Simulation summary

- SrMnF$_6$ in R-3m, rhombohedral: r2SCAN + spin-orbit coupling orbital contribution to the Mn magnetic moment with spins oriented along the c axis -0.015 μ_B, Mn orbital magnetic moment (spin quantization axis along a) -0.016 μ_B